DFT results

- a Si dangling bond (backed by three N) near the interface of Si3N4 on GaN(1-100), 4.5 Å into the amorphous Si3N4 from interface 1: HSE (remark: one site in one model; shallow levels aren't counted) sole stable charge state within the GaN band gap 1 e
- Ga on Al's site near the interface of Al2O3 on GaN(0001), 2.8 Å into the amorphous Al2O3 from interface 1, the Ga face, (0001), of GaN against Al2O3, at a site bonded to 6 O: r²SCAN (remark: one site in one model; shallow levels aren't counted) sole stable charge state within the GaN band gap 0.00 e